compound; symmetry; case; theory; result
half-Heusler HfPtGe; F-43m; +1.2% uniaxial strain along [001]; r²SCAN; "density 12.78 g/cm³; mean distance to the nearest neighbour 2.661 Å; shortest distance from Pt to its first shell of neighbours 2.661 Å; longest distance from Pt to its first shell of neighbours 2.661 Å; mean transverse strain -0.436 %"
trigonal HgCd₃Se₃Te; P3m1, no. 156; -; r²SCAN; "density 6.141 g/cm³; mean distance to the nearest neighbour 2.686 Å; lattice constant a 4.421 Å; lattice constant c 14.42 Å; mean distance from the Hg site to its 4 nearest neighbours 2.759 Å"
tetragonal AuK₅O₂Se; P4/mmm, no. 123; -; HSE06; "density 3.251 g/cm³; mean distance to the nearest neighbour 2.526 Å; lattice constant a 5.301 Å; lattice constant c 9.152 Å; mean distance from the Se site to its 12 nearest neighbours 3.579 Å"
monoclinic Hg₂SnTeSSe; P2₁, no. 4; at p = 3 GPa; PBEsol; "density 8.939 g/cm³; mean distance to the nearest neighbour 2.694 Å; shortest distance from S to its first shell of neighbours 2.580 Å; longest distance from S to its first shell of neighbours 2.865 Å; change in volume -22.07 %"
rhombohedral ZnMg₃Ba₂; R3̄m, no. 166; -; PBEsol; "density 3.788 g/cm³; mean distance to the nearest neighbour 3.348 Å; lattice constant a 6.338 Å; lattice constant c 15.61 Å; mean distance from the Zn site to its 6 nearest neighbours 3.181 Å"
rhombohedral Zn₃Cd₂Se₅; R3m, no. 160; -; r²SCAN; "density 5.400 g/cm³; mean distance to the nearest neighbour 2.503 Å; lattice constant a 4.121 Å; lattice constant c 51.17 Å; mean distance from the Se site to its 4 nearest neighbours 2.538 Å"
orthorhombic CoW₂; Fmmm, no. 69; -; r²SCAN; "density 16.90 g/cm³; mean distance to the nearest neighbour 2.534 Å; lattice constant a 3.476 Å; lattice constant b 4.049 Å; lattice constant c 11.91 Å; mean distance from the Co site to its 14 nearest neighbours 2.765 Å"
orthorhombic TiTa₃Si₈; C222, no. 21; -; r²SCAN; "density 7.875 g/cm³; mean distance to the nearest neighbour 2.535 Å; lattice constant a 8.354 Å; lattice constant b 8.625 Å; lattice constant c 4.772 Å; mean distance from Ti to its 10 nearest neighbours 2.681 Å"